rev-vdW-DF2 predicts that the band of the Si-H stretch of SiH bonded to three Si (one mode per cell) at the reacting site before the step SiH3CH3(g) → SiH2CH3* + H* (at two bonded surface atoms (bare Si and bare Si)) on (110)-oriented silicon with hydrogen surface termination outside the reaction site (1.3 nm² surface cell) has a mean bond length ⟨r⟩ of the stretching bonds of 1.506 angstrom.
r²SCAN+rVV10 predicts that the band of the Si-H stretch of SiH3 bonded to Si (2 modes per cell) at the reacting site after the step Si2H6(g) → Si2H5* + H* (at two bonded surface atoms (bare Ge and bare Ge)) on otherwise H-covered Ge(110) (1.4 nm² cell) (remark: the product may have lower forms) has a mean bond length ⟨r⟩ of the stretching bonds of 1.485 angstrom and a Cartesian force constant of the bonded pair projected onto the bond axis of 16.6 eV/Å².
r²SCAN+rVV10 gives the band of the O-H stretch of weakly hydrogen-bonded OH bonded to Si (the lower in wavenumber of 2 such; one mode per cell) at the reacting site before the step Hf-O-H* + HfCl4 → Hf-O-HfCl3* + HCl (earlier: HfCl4 binds at O-H and loses Cl as HCl, then H2O replaces the grafted group's Cl with OH, releasing HCl (three times)) on α-cristobalite SiO2(101) with 4.9 single silanols per nm² (1.6 nm² cell) a mean bond length ⟨r⟩ of the stretching bonds of 0.969 angstrom, a Cartesian force constant of the bonded pair projected onto the bond axis of 46.8 eV/Å² and a H-bond contact distance between H and O of 2.29 angstrom.
rev-vdW-DF2 predicts that the band of the antisymmetric C-H stretch of CH3 bonded to Si (the higher in wavenumber of 2 such; 3 modes per cell) at the reacting site after the step SiMe3(NMe2) → SiMe3* + NMe2* on clean (0001) face of α-phase Al2O3 (1.4 nm² surface cell) (remark: the product may have lower forms) has a mean bond length ⟨r⟩ of the stretching bonds of 1.097 angstrom.
DFT (PBEsol) gives the band of the Hf-Cl stretch of Cl bonded to Hf (one mode per cell) at the reacting site before the step (O)2HfCl2* + H2O → (O)2HfCl(OH)* + HCl (earlier: HfCl4 binds at O-H and loses Cl as HCl, then the grafted group loses Cl as HCl to another O-H) on hydroxylated m-HfO2(-111) with 2.3 terminal and 2.3 bridging OH groups per nm² (1.3 nm² surface cell) a mean bond length ⟨r⟩ of the stretching bonds of 2.340 angstrom.
rev-vdW-DF2 gives the band of the antisymmetric C-H stretch of CH3 bonded to Si (6 modes per cell) at the reacting site after the step C-H* + SiMe3(NMe2) → C-SiMe3* + HNMe2 on diamond(111) with each topmost C atom bonded to one H atom (0.9 nm² surface cell) (remark: the product may have lower forms) a mean bond length ⟨r⟩ of the stretching bonds of 1.103 angstrom.
rev-vdW-DF2 gives the band of the S-H stretch of SH2 bonded to Zn (the 6th highest in wavenumber of 6 such; one mode per cell) on zinc-blende ZnS(110), with one H2S for each top Zn, a third of them split into SH and H (1.2 nm² cell) a mean bond length ⟨r⟩ of the stretching bonds of 1.404 angstrom.
r²SCAN+rVV10 predicts that the band of the Al-N stretch of NH2 bonded to Al (mixed with the motion of the slab's own bonds; one mode per cell) at the reacting site after the step N-H* + Hf(NEtMe)4 → N-Hf(NEtMe)3* + HNEtMe on (10-10) surface of AlN with one NH2 group bonded to each outermost aluminum and one hydrogen atom to each outermost nitrogen (0.9 nm² surface cell) (remark: the product may have lower forms) has a mean bond length ⟨r⟩ of the stretching bonds of 1.825 angstrom.
r²SCAN+rVV10 predicts that the band of the antisymmetric C-H stretch of CH2 bonded to C and S (mixed with the antisymmetric C-H stretch of CH3 bonded to C; one mode per cell) at the reacting site after the step EtSH → SEt* + H* (EtSH dissociates at a bond to H) on clean Mo(110) (1.1 nm² surface cell) (remark: the product may have lower forms) has a mean bond length ⟨r⟩ of the stretching bonds of 1.092 angstrom, a Cartesian force constant of the bonded pair projected onto the bond axis of 30.6 eV/Å² and a weight of the assigned motion in the band of 74 %.
DFT (PBEsol) gives the band of the B-F stretch of F bonded to B and Ru (one mode per cell) at the reacting site before the step F* + BF2* → BF3 (earlier: BF3 dissociates at its bond to F) on clean Ru(0001) (1.0 nm² surface cell) a mean bond length ⟨r⟩ of the stretching bonds of 1.389 angstrom.
DFT (PBEsol) gives the band of the N-H stretch of hydrogen-bonded NH bonded to two Si (one mode per cell) at the reacting site after the step N-H* + SiMe3Cl → N-SiMe3* + HCl on (0001)-oriented β-Si3N4 with 6.0 NH2 and 6.0 NH surface species per nm² (1.5 nm² surface cell) (remark: the product may have lower forms) a mean bond length ⟨r⟩ of the stretching bonds of 1.045 angstrom.